Br-modified Si(100) (8.5 Br atoms/nm² added to the clean p(2×2) buckled-dimer surface), recoil ejection of SiBr3 from the surface, one run with SiBr3 recoiling as a unit at an initial 2.623 eV along the outward normal, bound to the surface by 1 Si–Si bond, its Si starting 1.48 Å below the uppermost atom, 1.18 nm² supercell at 0 K by r²SCAN molecular dynamics (remark: may be off, as the trajectory didn't conserve energy well) → net rise of the SiBr3 over the first 39.58 fs 0.520 Å, net rise of the SiBr3 over the first 83.3 fs 1.01 Å, net rise of the SiBr3 over the first 146.89 fs 1.51 Å, net rise of the SiBr3 over the first 293.96 fs 2.01 Å, net rise of the SiBr3 over the first 484.74 fs 2.51 Å